{"formula": "elemental silicon-I", "case": "oxygen–nitrogen complex (O_{i}–N_{i}), charge +1, Cs symmetry, local vibrational mode: the 6th highest of 6", "xc": "r2SCAN", "change in harmonic vibrational frequency on ¹⁵N labelling of the ¹⁴N atom of the defect [cm-1]": -0.4, "Δω_harm (¹⁶O → ¹⁸O at the defect O) [cm-1]": -7.6}
{"formula": "an O vacancy in amorphous InGaZnO4 of low density (5.24 g/cm³)", "case": "168-atom sample no. 5, Fermi level at the conduction band minimum, against ½O2", "xc": "HSE06", "remark": "a learned potential made the glass; not checked against measurements; corrected for the glass's own relaxation", "formation plus migration energy for long-range diffusion, from the lowest-energy site, charge state +2 [eV]": 4.16}
{"formula": "fluorite-type nickel disilicide", "case": "monocrystalline with (110) top facet, current flow in the plane of that facet and normal to [1-10], zero surface specularity", "xc": "r2SCAN + a Boltzmann size-effect model", "remark": "not checked against measurements; its bulk resistivity comes from a calculation that missed its lab check", "thin-film resistivity at 295 K and 5 nm thickness [μΩ-cm]": 19.9, "thin-film resistivity at 295 K and 10 nm thickness [μΩ-cm]": 16.2, "thin-film resistivity at 295 K and 20 nm thickness [μΩ-cm]": 14.0}
{"formula": "the gas-phase dissociative electron attachment e⁻ + MeNHNH2 → N2H3 + CH3⁻", "case": "parent molecule: methylhydrazine", "xc": "B2GP-PLYP-D3(BJ)//ωB97X-D3(BJ)", "remark": "not checked against measurements", "0 K thermochemical limit for the reaction [eV]": 2.70}
{"formula": "the gas-phase reaction GeH3(OH) → GeH2 + H2O", "xc": "r2SCAN-D4//PBE0-D3(BJ)", "remark": "not checked against measurements", "HTS − H_reactants at 298 K, single step [kJ mol⁻¹]": 223.1}
{"formula": "amorphous mixed oxide of indium, gallium and zinc in the atomic proportions 2:2:1", "case": "Ga atom (bonded to 5 O; 3.21 Å from the defect) at interstitial H (charge +1; as a hydroxyl; nearest metals Ga at 2.5 Å, In at 2.7 Å, Ga at 2.8 Å, Zn at 2.8 Å and In at 2.9 Å)", "xc": "HSE06 on r2SCAN geometries", "remark": "such values missed their lab check; a learned potential made the glass; the sign means little, as η is near 1", "quadrupole interaction constant C_Q of the ⁷¹Ga nucleus [MHz]": 8.3}
{"formula": "Si dangling bond (two O neighbors and one Si neighbor) near the interface between SiO2 and Si0.75Ge0.25(110) pseudomorphically strained to Si", "case": "1.4 Å into the amorphous SiO2 from interface 1, total charge 0, reaction: Si-H → bare Si + H in a nearby bond", "xc": "r2SCAN", "remark": "one path at one site in one model; the bonds that change differ from those named; a lower spin state wasn't relaxed; the same calculation in HSE06 missed its lab check", "barrier for the forward reaction [eV]": 2.98, "ETS − EFS [eV]": 0.43}
{"formula": "beta-ZrSi", "sg": "Cmcm", "xc": "r2SCAN", "remark": "not checked against measurements", "Zr s contribution to the projected density of states at the Fermi level [%]": 1, "PDOS_Zr-p(EF)/ΣPDOS(EF) [%]": 2, "Zr d-state weight in the summed PDOS at EF [%]": 81, "Si s contribution to the projected density of states at the Fermi level [%]": 1, "PDOS_Si-p(EF)/ΣPDOS(EF) [%]": 12, "Si d-state weight in the summed PDOS at EF [%]": 3}
{"formula": "CH3CH2OH/Ni(111) adsorption system", "xc": "rev-vdW-DF2", "remark": "this method missed its lab check", "surface binding energy of the adsorbate, Eb (negative if bound) [eV]": -0.65, "formation energy E_f with respect to gaseous CH4, H2O and H2 [eV]": 1.01}
{"formula": "uncovered (111) face of copper", "case": "surface Cu atom (bonded to 9 Cu, and to Si of the adsorbate; level with the adsorbate-free surface's top heavy atom; Cu-Cu 2.50 to 2.59 Å, Cu-adsorbate Si 2.76 Å) beside reacted SiH3Cl (split into ClH2Si (on Cu) and H (on Cu)), adsorbed at an areal density of 1.14/nm²", "xc": "PBEsol ΔSCF on r2SCAN+rVV10 geometries", "remark": "its lab check passed, but had no case like this; other products may be lower", "EB(Cu 2p3/2) (EF = 0, calibrated to one experimental line) [eV]": 932.61, "Cu 2p3/2 chemical shift referenced to the substrate's own Cu 2p3/2 line [eV]": -0.20}
{"formula": "organosilicate glass (SiCOH) with CH3/Si = 2/3 (Si27C18O45H54 model)", "case": "reaction Si-CH3 + NH3 → Si-NH2 + CH4 of one molecule with one Si-CH3 bond, attack on Si bonded to 3 O and 1 C, cleaving one typical 1.84 Å bond to C that carries 3 H and 1 Si, at 109°, 110° and 113° to that bond", "xc": "r2SCAN+rVV10", "remark": "this method missed its lab check on reaction energies; the glass is a bond-switching model", "ΔGr (byproduct removed to the gas phase, T = 25 °C, pi = 1 bar for every gas) [eV]": -0.69, "ΔGr (byproduct removed to the gas phase, T = 400 °C, pi = 1 bar for every gas) [eV]": -0.65, "ΔGr (byproduct removed to the gas phase, T = 900 °C, pi = 1 bar for every gas) [eV]": -0.59}
{"formula": "gaseous Al(N(CH3)2)2(EtCp)", "xc": "PBE0-D3(BJ)", "shortest bond length from the central Al to a ligand C atom [Å]": 2.228, "longest Al-C bond length from the central atom to a ligand [Å]": 2.301, "Al-N bond length (central atom to ligand) [Å]": 1.805, "intrinsic atomic orbital charge of the central Al atom [e]": 1.20, "atoms-in-molecules (AIM) charge of the central Al [e]": 2.44}